Computed values

cubic MgAg2Sc (Fm-3m, cubic) / GGA-PBE / elastic stiffness constant C44 42.53 GPa / polycrystalline Poisson's ratio ν (Hill average) 0.331 / speed of sound (longitudinal, polycrystalline) 4.247 km s⁻¹ / vt (polycrystal) 2.133 km s⁻¹ / ΘD (elastic) 265.4 K